Computed values

Bi7Ca12Ge12SbO48 in R-3, No. 148; r2SCANh; computed band gap 3.45 eV
ordered CuIn0.5Al0.5SeS in P1, No. 1; HSE; computed band gap 1.77 eV
GaZnAsS in R3m, No. 160; G0W0 with spin-orbit coupling; computed band gap 2.11 eV
ThCu2Ba2Te5 in C2/m, No. 12; r²SCAN; computed band gap 0.55 eV
In2Ca5Sb6 in Pbam, No. 55; HSE06+D3; computed band gap 0.58 eV; vs lab value: optical gap 0.64 eV (Ca5Ga2As6 type, optical absorption)
Sr8Pt8Te7SeO48 in P312; r2SCANh; computed band gap 3.66 eV
Au8Sc7AlS16 in R-3m, no spin; r2SCANh; computed band gap 1.79 eV
KRbSiS3 in C2/m, No. 12; HSE; computed band gap 3.88 eV